Simulation summary

formula, system, method, remark, nonlocal dispersion component of E_ads [eV]
"Zr(NMe2)4 adsorbed on fluorinated anatase TiO2(101), with 5.2 terminal F and 5.2 bridging F per nm²", "coverage 0.86 per nm², intact", r2SCAN+rVV10, "the gap nearly closes, so it's sensitive to the cell and method; at best metastable, as a reacted form is lower in r2SCAN+rVV10", -0.69
SiH2I2 adsorbed on bare Ti(0001), "coverage 0.84 per nm², reacted: split into SiH (on Ti), H (on Ti) and 2 × I (on Ti), 1 Si-H and 2 I-Si bonds opened", r2SCAN+rVV10, the slab's magnetism is unchecked; the slab's magnetism is probably much exaggerated, -0.57
"Sn(NMe2)4 adsorbed on bare TiN(111), ending in Ti", "coverage 1.08 per nm², reacted: split into SnC6H16N3 (on Ti), C2H6N (on Ti) and 2 × H (on Ti), 1 Sn-N and 2 C-H bonds opened", r2SCAN+rVV10, the slab's magnetism is unchecked; the slab's magnetism is probably much exaggerated, -1.32